Simulation summary

GGA-PBEsol predicts that Cd6Te3S2Se in Cm has a formation energy of -0.46 eV per atom.
HSE06 hybrid DFT gives ordered Mg0.4Cd0.6Se0.4Te0.6 in Cm a formation energy of -0.88 eV per atom.
DFT-LDA gives NbCu2 in I4/mmm (remark: doubtful: it includes the strain energy of another functional's geometry) a formation energy of 0.08 eV per atom.
r2SCAN meta-GGA gives ordered In0.5Ga0.5AlO3 in C2/c a formation energy of -2.54 eV per atom.
BEEF-vdW predicts that NbTaFeS6 in P1 has a formation energy of -0.90 eV per atom.
GGA-PBEsol predicts that Mn3Cr2V4 in P-3m1 has a formation energy of -0.19 eV per atom.
r2SCAN+D3(BJ)-ATM gives CaCuAl in Pnma a formation energy of -0.29 eV per atom.
MACE-MPA-0 (machine-learned potential) predicts that Ni12CoMn2 in C2/m has a formation energy of 0.00 eV per atom.
vdW-DF2 predicts that Ru2LaB2 in Fddd (remark: doubtful: it includes the strain energy of another functional's geometry) has a formation energy of -0.49 eV per atom.
r2SCAN meta-GGA gives InAlAsSb in Pmn21 a formation energy of -0.35 eV per atom.
r2SCAN meta-GGA gives RbNa2Bi in Fm-3m a formation energy of -0.50 eV per atom.
r2SCAN meta-GGA gives ordered Hf0.75Zr0.25Re2 in P3m1 a formation energy of -0.45 eV per atom.
HSE06 hybrid DFT predicts that AuRb3K2O2Te in Pmm2 has a formation energy of -1.05 eV per atom.
HSE06+D3(BJ) gives a nanosheet of Re2Mo3S10 in Cm (1 layer) (remark: doubtful: it includes the strain energy of another functional's geometry) a formation energy of -0.69 eV per atom.
HSE06 hybrid DFT gives Ba4Ca3MgGe4 in Pm a formation energy of -0.62 eV per atom.
DFT-LDA gives Ni2Fe in P-62m (remark: doubtful: it includes the strain energy of another functional's geometry) a formation energy of 0.01 eV per atom.
GGA-PBEsol gives ZnNi2SrF8 in Cmmm a formation energy of -2.30 eV per atom.
MACE-MPA-0 (machine-learned potential) predicts that Co2RuMo3Si3 in P3m1 has a formation energy of -0.03 eV per atom.
BEEF-vdW predicts that ordered Y2HfAs2.5P0.5 in Cm (remark: doubtful: it includes the strain energy of another functional's geometry) has a formation energy of -1.35 eV per atom.
BEEF-vdW predicts that Ni2Mn3Cr in Amm2 (remark: doubtful: it includes the strain energy of another functional's geometry) has a formation energy of 0.12 eV per atom.
r2SCAN meta-GGA gives IrMn3 in Pm-3m (remark: doubtful) a formation energy of -0.08 eV per atom.
r2SCAN meta-GGA predicts that CuGe2As3 in Imm2 has a formation energy of -0.07 eV per atom.
GGA-PBEsol predicts that Al6Ga2N6AsP in Cm has a formation energy of -0.83 eV per atom.
r2SCAN-L predicts that BiPdMg2 in P4/mmm (remark: doubtful: it includes the strain energy of another functional's geometry) has a formation energy of -0.35 eV per atom.